With DD-PBE0 on HSE06 geometries, we obtain for a Cr substitutional on B in BN (boron nitride) (space group F4̄3m, No. 216) (charge 0, spin 3/2, about C2v symmetry, nucleus: Cr with 4 N at 1.81 to 1.82 Å, part of the defect and with the most spin) (remark: transition-metal guests' couplings missed their lab check; the orbital term is left out, and may be large) an isotropic ⁵³Cr hyperfine coupling constant of 16.3 MHz and an anisotropic hyperfine constant b of ⁵³Cr (A∥ = a + 2b) of 5.24 MHz.